At the HSE level, Ni at the Fe position (Ni_Fe) in L12 Pd3Fe (substitution level 1/8) (remark: doubtful: it includes the strain energy of another functional's geometry) shows a substitutional energy of 1.20 eV.
According to r²SCAN, Sn at the Ru position (Sn_Ru) (site 4 of 4) in Ru7Ba2O18 (P-1) (substitution level 1/7) (remark: doubtful) has a substitutional energy of -1.62 eV.
According to HSE, Be at the Si position (Be_Si) in akimotoite (magnesium metasilicate) (R-3) (substitution level 1/14) has a substitutional energy of 6.62 eV.
According to r²SCAN, In substituting for Tl in Na2AgTlF6 (R3) (1 in 4) (remark: doubtful) has a substitutional energy of -3.23 eV.